PBEsol on HSE06 geometries run on hexagonal gallium nitride, Ca-F pair (Ca_{Ga}–F_{i}), charge -1, spin 1/2, about C1 symmetry, nucleus: Ca with 1 F at 2.19 Å and 4 N at 2.22 to 2.40 Å, part of the defect, 2.4 Å from the atom with the most spin (remark: the sign means little, as η is near 1) finished: quadrupole coupling eQVzz/h of ⁴³Ca = 3.53 MHz
DD-PBE0 on HSE06 geometries run on bixbyite yttrium oxide, Ca-Zr pair (CaY–ZrY), charge +1, spin 1/2, on the Y site with 6 O at a mean 2.28 Å and the Y site with 6 O at a mean 2.28 Å, about C1 symmetry, nucleus: Ca with 6 O at 2.34 to 2.50 Å, part of the defect, 2.5 Å from the atom with the most spin finished: quadrupole coupling eQVzz/h of ⁴³Ca = -5.12 MHz, net spin on the atom (in its Voronoi cell) = 0.000 electrons
r2SCAN on HSE06 geometries run on beta-gallium oxide, Ca-Cl pair (CaGa–ClO), charge +2, spin 1, on the Ga site with 4 O at a mean 1.84 Å and the O site with 3 Ga at a mean 1.91 Å, about C1 symmetry, nucleus: Ca with 6 O at 2.11 to 2.58 Å and 1 Cl at 2.60 Å, part of the defect, 2.18 Å from the atom with the most spin finished: quadrupole coupling eQVzz/h of ⁴³Ca = -3.70 MHz, net spin on the atom (in its Voronoi cell) = 0.011 electrons
PBEsol on HSE06 geometries run on m-hafnium oxide, Ca-H pair (Ca_{Hf}–H_{i}), charge 0, spin 1/2, about C1 symmetry, nucleus: Ca with 1 H at 2.18 Å and 7 O at 2.21 to 2.48 Å, part of the defect, 2.48 Å from the atom with the most spin (remark: this charge is never the stable one; the sign means little, as η is near 1) finished: quadrupole coupling eQVzz/h of ⁴³Ca = -1.17 MHz